Computed values

At the PBEsol on HSE06 geometries level, a Ge dopant on a Ga site adjacent to a Ti dopant on a Ga site in β-Ga$_{2}$O$_{3}$ (charge +1, spin 1/2, on the Ga site with 4 O at a mean 1.84 Å and the Ga site with 6 O at a mean 2.00 Å, about C1 symmetry, nucleus: Ti with 6 O at 1.96 to 2.13 Å, part of the defect and with the most spin) (remark: transition-metal guests' couplings missed their lab check; the orbital term is left out, and may be large) shows an A$_{dip}$(⁴⁷Ti) (A∥ = A$_{iso}$ + 2A_dip) of 13.2 MHz.